Calculated properties

(010) AlGa₅N₃Sb₃ surface (Cm), 11.1 Å slab; TASK; conduction band minimum below the vacuum level 3.37 eV
CdS₂TeZn₂ (Imm2); LAK (remark: doubtful: it includes the strain energy of another functional's geometry); enthalpy of formation -0.84 eV atom⁻¹
NTiZr₂ (Immm); DFT (LDA); computed E_gap 0.00 eV
In₂Po₅ (C2/m), isolated sheet, 2-layer; HSE12; IP 5.08 eV
AlCo₄Sc (F4̄3m), Ga incorporated on the Co sublattice (GaCo), substituted fraction x = 1/16; DFT-PBEsol; lattice constant a 6.687 Å; mean dopant-site bond length (CN = 6) 2.377 Å; change in average atomic volume 1.744 %
O₇Sb₂Te₂ (C2/m); GW (G₀W₀@HSE06); computed E_gap 4.33 eV
V₃W (Immm); DFT-PBEsol (remark: doubtful: it relaxed to a cell whose proportions differ from the given one's by over 8%); density of states within about 0.4 eV of the Fermi energy 1.284 states/eV per atom
MgTe (F-43m), Na substituting for Mg, 1 in 16; SCAN+rVV10; energy of substitution 1.66 eV
CsKC2 (Pnma), (010) surface, 14.6 Å film; DFT-HSE06; mean nearest-neighbour (NN) spacing 2.163 Å; film thickness t from the outermost nuclear positions 11.97 Å; minimum interatomic distance 1.256 Å
BeCdSe₂ (Pna2₁); TASK; conduction-band effective mass 0.23 mₑ
(110) CrNb₂Ru surface (P4/mmm), 6.6 Å slab; DFT-r2SCAN; workfunction 4.41 eV
HfCo5 (F-43m), Rh substituting for Co (16-fold site), 1 in 20; vdW-DF; density of states within about 0.4 eV of the Fermi energy 1.349 states/eV per atom; DOS spin polarization near E_F -65.86 %; total spin moment per cell 25.46 μB; maximum local spin moment 1.596 μB
Mo4Co3 (P6/mmm), V substituting for Mo (14-fold site), 25% V; DFT (LDA) (remark: doubtful); density of states within about 0.4 eV of the Fermi energy 0.975 states/eV per atom
(112̄0) AsIn₄P₂Sb surface (P3m1), 8.6 Å slab; HISS; IP 5.56 eV
(010) Ca₂RuSi₂ surface (C2/m), 8.5 Å slab; DFT-r2SCAN; workfunction 3.33 eV
N₈Sc₅Y₃ (Cm), C incorporated on the N sublattice (CN) (site 4 of 8), substituted fraction x = 1/16; DFT-PBEsol; density of states within about 0.4 eV of the Fermi energy 0.181 states/eV per atom